First-principles data

crystal & space group & system & method & remark & result \\
\hline
cubic Al4 As1 Sb3 & P-43m, #215 & - & GGA-PBEsol & doubtful & ε_s 13 \\
NiCu5 & C2/m & (100) surface, 6.1 Å film & r²SCAN & - & surface formation energy 1.6 J m⁻² \\
rhombohedral GaAl3O6 (gallium aluminum oxide) & R3, #146 & neutral O vacancy (site 1 of 2), 40-atom supercell, referenced to the pure elements & MACE-MPA-0 (machine-learned potential) & - & E_f 7.5 eV \\
monoclinic Co1 Ge4 Ni1 Pt6 Si4 & Cm, #8 & - & GGA-PBE & - & E_f -0.5 eV per atom \\